compound; space group; system; theory; remark; result; experimental value
LaNi12Zn; Fm-3c; -; DFT-PBE; -; net magnetic moment μ 0.3 μB/atom; -
CsCl-type MgLa; -; -3% biaxial strain in the (001) plane, other dimensions held; PBE+D3(BJ); doubtful; ΔE vs. the undeformed cell 14.05 meV per atom; -
ordered Mg0.375Zn0.625O; P3m1; +1.5% shear strain between [11-20] and [0001]; HSE06@PBE; -; calculated smallest valence-to-conduction band gap at the same k-point 3.140 eV; -
CoNiB2; P21/m; -2.4% uniaxial strain along [001], other dimensions held; PET-OMAD-S (machine-learned potential); -; "ΔE vs. the undeformed cell 6.495 meV per atom; uniaxial stress (tension positive) -11.75 GPa"; -
ordered Mg0.75Zn0.25O; P4/mmm; -1.5% uniaxial strain along [001]; DFT-PBE; -; calculated smallest valence-to-conduction band gap at the same k-point 4.008 eV; -
PbCdSTe; Pmmn; -; B3LYP; -; calculated band gap Eg 0.9 eV; -
SiNiGe; P63/mmc; -; DFT-PBE; doubtful: it includes the strain energy of another functional's geometry; E_f 0.3 eV/atom; -
Li8IrO6; P63cm; -; MACE-MPA-0 (machine-learned potential); -; "G_Hill 29.89 GPa; VRH Young's modulus 77.81 GPa; second-order elastic constant C11 114.5 GPa; second-order elastic constant C12 48.04 GPa; second-order elastic constant C13 48.98 GPa; second-order elastic constant C33 77.71 GPa"; -
InBN2; R32; at 12 GPa; r²SCAN+rVV10; -; N(E) within ~0.4 eV of EF 0.102 states/eV per atom; -
C; Fd-3m; -; HSE06@PBE; -; calculated band gap Eg 5.3 eV; band gap 5.47 eV (diamond II)
IrPtGe2; Pmn21; at 12 GPa; DFT-r2SCAN; -; "lattice parameter along the a axis 3.601 angstrom; b lattice parameter 5.482 angstrom; unit-cell edge length c 6.099 angstrom; volumetric mass density 14.69 g/cc; ⟨dNN⟩ 2.443 angstrom; distance from iridium to the closest atom in its first coordination shell 2.452 angstrom"; -
HfCrCSi; R3m; -; DFT-r2SCAN; doubtful: it includes the strain energy of another functional's geometry; E_f -0.2 eV/atom; -
AlBN2; P3m1; -; HSE06@PBE; -; calculated band gap Eg 3.0 eV; -
ordered Ge0.25Si0.75O2; P2/m; -; GW (G0W0 from PBE); -; calculated band gap Eg 6.7 eV; -
GaAl2As3; P3m1; -; GW (G0W0 from PBE); -; calculated band gap Eg 1.8 eV; -
ordered In0.25Sc0.75N; P-6m2; +0.75% shear strain between [11-20] and [0001]; DFT-PBE; -; "directional harmonic mean hole mass ⟨1/mh*⟩⁻¹ 0.288 mₑ; ΔE vs. the undeformed cell 0.266 meV per atom; σ_shear 0.814 GPa"; -
WMoO6; P4mm; +2% biaxial strain in the (001) plane; DFT-PBE; -; volume 15 Å³/atom; -
ordered CdSe0.5Te0.5; R3m; +1.5% biaxial strain in the (0001) plane; DFT-PBE; -; calculated smallest valence-to-conduction band gap at the same k-point 0.187 eV; -
B6N5As; Cm; -; DFT-PBEsol; -; lowest optical phonon frequency at Γ (imaginary shown as negative) 182.3 cm^-1; -
ordered Hf0.6Zr0.4N; R-3m; at 8 GPa; DFT-r2SCAN; -; N(E) within ~0.2 eV of EF 0.309 states/eV per atom; -
LiCaHSnO4; P21; -; PBE+D3(BJ); doubtful: it includes the strain energy of another functional's geometry; E_f -2.0 eV/atom; -
LaYSc2O6; P-3m1; -; MACE-MPA-0 (machine-learned potential); without LO-TO splitting; top zone-centre optical mode 676 cm^-1; -
Be3HgO4; Amm2; -; HSEsol; -; calculated band gap Eg 2.5 eV; -
Sr2TiSnO6; I4/m; +2% uniaxial strain along [001]; SevenNet-l3i5 (machine-learned potential); -; "ΔE vs. the undeformed cell 3.190 meV per atom; uniaxial stress (tension positive) 3.850 GPa"; -
ordered Sn0.5Si0.5O2; P21; -; HSE06@PBE; -; calculated band gap Eg 4.3 eV; -
VNbS4; -; free-standing 2D crystal; WC; -; net magnetic moment μ 0.2 μB/atom; -
WSeTe; R3m; -; GW (G0W0 from PBE); -; calculated smallest valence-to-conduction band gap at the same k-point 1.769 eV; -
Mn5CdO8; F222; -; PBE+U; -; volume 12 Å³/atom; -
GaAlN2; P3m1; +0.8% biaxial strain in the (0001) plane; PET-OMat-S (machine-learned potential); -; volume 11 Å³/atom; -
GeBiSb3Te7; P3m1; -; HSE06@PBE; doubtful: the step to a band edge, which was taken from another method's bands, may not hold here; calculated band gap Eg 0.3 eV; -
ordered Ge0.5Sn0.5Se2; -; free-standing 2D crystal; PBE0@PBE; -; E_vac − E_VBM 6.7 eV; -
Pb2MnS3; C2/m; -0.8% biaxial strain in the (100) plane; DFT-PBEsol; -; volume 22 Å³/atom; -